Simulation summary

crystal; space group; case; method; result; observed
BaSrNbO4; I4mm; -; DFT-PBE; "mass density 5.758 g/cc; mean NN distance 2.207 Å; lattice parameter a 4.095 Å; unit-cell parameter c 13.13 Å; average nearest-neighbor distance at the 6-coordinate Nb site 2.056 Å"; -
GeBiInS4; I-4m2; -; DFT (LDA); "mass density 5.711 g/cc; mean NN distance 2.641 Å; lattice parameter a 5.400 Å; unit-cell parameter c 10.46 Å; average nearest-neighbor distance at the 6-coordinate In site 2.660 Å"; -
Pb2Zn3SeTe4; Imm2; -; DFT (LDA); "mass density 6.290 g/cc; mean NN distance 2.699 Å; lattice parameter a 4.270 Å; length of lattice vector b 4.363 Å; unit-cell parameter c 34.01 Å; average nearest-neighbor distance at the 4-coordinate Pb site 3.017 Å"; -
Ca3ZrTi2O9; P4/mmm; -; DFT-PBEsol; "mass density 4.081 g/cc; mean NN distance 2.092 Å; lattice parameter a 3.952 Å; unit-cell parameter c 11.76 Å; average nearest-neighbor distance at the 12-coordinate Ca site 2.788 Å"; -
GePb3C3Sn; P3m1; at 6 GPa; DFT-PBEsol; "mass density 9.157 g/cc; mean NN distance 2.261 Å; mean radius of the first coordination shell around the lead site 2.270 Å"; -
BePb4SSe4; I4mm; -; DFT-PBE; "mass density 7.053 g/cc; mean NN distance 2.620 Å; lattice parameter a 4.309 Å; unit-cell parameter c 30.06 Å; average nearest-neighbor distance at the 6-coordinate Be site 2.776 Å"; -
MgN2; I4/mmm; -; DFT-PBEsol; "mass density 2.957 g/cc; mean NN distance 1.550 Å; lattice parameter a 3.287 Å; unit-cell parameter c 5.438 Å; average nearest-neighbor distance at the 10-coordinate Mg site 2.345 Å"; -
Mg2AsBr; R3m; -; DFT (LDA); "mass density 3.094 g/cc; mean NN distance 2.536 Å; lattice parameter a 4.338 Å; unit-cell parameter c 20.09 Å; mean radius of the first coordination shell around the magnesium site 2.602 Å"; -
CaZnGeBi2; P-6m2; -; r²SCAN+rVV10; "mass density 6.565 g/cc; mean NN distance 2.803 Å; lattice parameter a 4.428 Å; unit-cell parameter c 17.76 Å; average nearest-neighbor distance at the 3-coordinate Bi site 2.778 Å"; -
NbSeTe; P-3m1; -; PBE+D3(BJ); "mass density 7.090 g/cc; mean NN distance 2.656 Å"; -
Sr2ZrTiO6; Fm-3m; -; DFT-PBEsol; "mass density 5.288 g/cc; mean NN distance 2.138 Å; lattice parameter a 8.018 Å; smallest separation between any titanium atom and another atom 1.950 Å"; -
ThCr2Si2-type LaCo2P2; I4/mmm; no spin; DFT-PBEsol; "mass density 6.846 g/cc; mean NN distance 2.373 Å"; -
silver indium sulfide; R3m; -; DFT-PBEsol; "mass density 5.574 g/cc; mean NN distance 2.499 Å; lattice parameter a 3.832 Å; unit-cell parameter c 20.16 Å; smallest separation between any silver atom and another atom 2.394 Å"; AgInS2 (chalcopyrite, I-42d): density 4.97 g/cm³
indium phosphide; P-6m2; -; DFT-PBE; "mass density 5.513 g/cc; mean NN distance 2.805 Å; lattice parameter a 3.846 Å; unit-cell parameter c 3.428 Å; smallest separation between any indium atom and another atom 2.805 Å"; InP (F-43m): density 4.79 g/cm³ (theoretical density)
fluorite-type scandium dihydride; -; -; DFT-r2SCAN; "mass density 2.872 g/cc; mean NN distance 2.066 Å; lattice parameter a 4.771 Å; average nearest-neighbor distance at the 8-coordinate Sc site 2.066 Å"; density 2.851 g/cm³ (CaF2 type, 298 K), a = 4.78 Å (fluorite)
InB2P3; R3; -; DFT-PBE; "mass density 3.919 g/cc; mean NN distance 2.078 Å; lattice parameter a 6.106 Å; unit-cell parameter c 18.06 Å; average nearest-neighbor distance at the 4-coordinate B site 2.089 Å"; -